Task: estimate the r2SCAN result for the Au-In-Bi compound Au2In2Bi (Cmc21).
Answer: EFG V_zz (Bi) 16.9 ×10²¹ V/m², asymmetry parameter of the electric field gradient at Bi 0.54, Bi quadrupolar coupling constant C_Q (absolute value) 173 MHz and highest Bi NQR frequency 28.1 MHz

Task: estimate the r2SCAN result for titanium tin antimonide (Ti10Sn6Sb) (P-31m).
Answer: EFG V_zz (Sn) 10.4 ×10²¹ V/m², asymmetry parameter of the electric field gradient at Sn 0.65, EFG V_zz (Sb) -5.16 ×10²¹ V/m², asymmetry parameter of the electric field gradient at Sb 0.00, Sb quadrupolar coupling constant C_Q (absolute value) 67.7 MHz and highest Sb NQR frequency 20.3 MHz

Task: estimate the r2SCAN+U result for Bi2NiO8Sb (Cmmm).
Answer: EFG V_zz (Bi) 12.7 ×10²¹ V/m², asymmetry parameter of the electric field gradient at Bi 0.17, Bi quadrupolar coupling constant C_Q (absolute value) 129 MHz, highest Bi NQR frequency 21.5 MHz, EFG V_zz (Ni) -6.10 ×10²¹ V/m² and asymmetry parameter of the electric field gradient at Ni 0.39

Q: What does r2SCAN give for the Pr-Sn compound Pr3Sn (Pm-3m)?
A: The EFG V_zz (Sn) is 0.00 ×10²¹ V/m².

Q: What does r2SCAN+U give for LaMn2O12Sr3Ti2 (P1)?
A: The EFG V_zz (La) is 5.47 ×10²¹ V/m², the asymmetry parameter of the electric field gradient at La is 0.78, the La quadrupolar coupling constant C_Q (absolute value) is 27.2 MHz and the highest La NQR frequency is 5.46 MHz.

Task: estimate the r2SCAN result for lanthanum yttrium sulfide (La2YS3) (P-3m1).
Answer: EFG V_zz (La) -1.81 ×10²¹ V/m², asymmetry parameter of the electric field gradient at La 0.00, La quadrupolar coupling constant C_Q (absolute value) 8.99 MHz, highest La NQR frequency 1.93 MHz, EFG V_zz (Y) 0.87 ×10²¹ V/m² and asymmetry parameter of the electric field gradient at Y 0.00

Q: What does r2SCAN give for CaRh2Zn3 (P6/mmm)?
A: The EFG V_zz (Ca) is 6.45 ×10²¹ V/m², the asymmetry parameter of the electric field gradient at Ca is 0.00, the Ca quadrupolar coupling constant C_Q (absolute value) is 6.36 MHz, the highest Ca NQR frequency is 1.36 MHz, the EFG V_zz (Rh) is 3.06 ×10²¹ V/m² and the asymmetry parameter of the electric field gradient at Rh is 0.00.

Q: What does r2SCAN give for AlC2SV4 (P-6m2)?
A: The EFG V_zz (Al) is -3.86 ×10²¹ V/m², the asymmetry parameter of the electric field gradient at Al is 0.00, the Al quadrupolar coupling constant C_Q (absolute value) is 13.7 MHz, the highest Al NQR frequency is 4.10 MHz, the EFG V_zz (C) is 0.36 ×10²¹ V/m² and the asymmetry parameter of the electric field gradient at C is 0.00.

Task: estimate the r2SCAN result for the Ca-Ni-Al compound CaNiAl9 (P63/mmc).
Answer: EFG V_zz (Ca) -0.86 ×10²¹ V/m², asymmetry parameter of the electric field gradient at Ca 0.00, Ca quadrupolar coupling constant C_Q (absolute value) 0.848 MHz and highest Ca NQR frequency 0.182 MHz

Task: estimate the r2SCAN+rVV10 result for Ba6I3SbTe2 (C2/m).
Answer: EFG V_zz (Sb) 3.10 ×10²¹ V/m², asymmetry parameter of the electric field gradient at Sb 0.07, Sb quadrupolar coupling constant C_Q (absolute value) 40.7 MHz, highest Sb NQR frequency 12.2 MHz, EFG V_zz (Te) 3.29 ×10²¹ V/m² and asymmetry parameter of the electric field gradient at Te 0.01

Task: estimate the r2SCAN+rVV10 result for C16H20N10O4S2Zn (P-1).
Answer: EFG V_zz (Zn) 3.08 ×10²¹ V/m², asymmetry parameter of the electric field gradient at Zn 0.67, Zn quadrupolar coupling constant C_Q (absolute value) 9.10 MHz, highest Zn NQR frequency 2.54 MHz, EFG V_zz (S) 21.5 ×10²¹ V/m² and asymmetry parameter of the electric field gradient at S 0.06

Task: estimate the r2SCAN result for the Y-Ru-Cu-In compound Y4RuCu2In (R-3m).
Answer: EFG V_zz (Ru) 4.54 ×10²¹ V/m², asymmetry parameter of the electric field gradient at Ru 0.00, Ru quadrupolar coupling constant C_Q (absolute value) 50.5 MHz, highest Ru NQR frequency 15.2 MHz, EFG V_zz (Cu) -0.63 ×10²¹ V/m² and asymmetry parameter of the electric field gradient at Cu 0.00

Task: estimate the r2SCAN+rVV10 result for indium chromium zirconium selenide (In2CrZr2Se6) (C2/m).
Answer: EFG V_zz (In) -3.28 ×10²¹ V/m², asymmetry parameter of the electric field gradient at In 0.32, In quadrupolar coupling constant C_Q (absolute value) 61.2 MHz, highest In NQR frequency 10.1 MHz, EFG V_zz (Cr) 5.12 ×10²¹ V/m² and asymmetry parameter of the electric field gradient at Cr 0.30

Q: What does r2SCAN give for La(SeO4)Cl (C2/m)?
A: The EFG V_zz (La) is -2.54 ×10²¹ V/m², the asymmetry parameter of the electric field gradient at La is 0.76, the La quadrupolar coupling constant C_Q (absolute value) is 12.7 MHz, the highest La NQR frequency is 2.54 MHz, the EFG V_zz (Se) is 3.71 ×10²¹ V/m² and the asymmetry parameter of the electric field gradient at Se is 0.90.

Task: estimate the r2SCAN+U result for CoTi(SO4)3 (Cc).
Answer: EFG V_zz (Co) 8.16 ×10²¹ V/m², asymmetry parameter of the electric field gradient at Co 0.47, Co quadrupolar coupling constant C_Q (absolute value) 82.8 MHz, highest Co NQR frequency 17.3 MHz, EFG V_zz (Ti) -0.75 ×10²¹ V/m² and asymmetry parameter of the electric field gradient at Ti 0.28

Task: estimate the r2SCAN+U result for Ni2ScGeO6 (P1).
Answer: EFG V_zz (Sc) 1.36 ×10²¹ V/m², asymmetry parameter of the electric field gradient at Sc 0.26, Sc quadrupolar coupling constant C_Q (absolute value) 7.23 MHz, highest Sc NQR frequency 1.54 MHz, EFG V_zz (Ge) 4.37 ×10²¹ V/m² and asymmetry parameter of the electric field gradient at Ge 0.41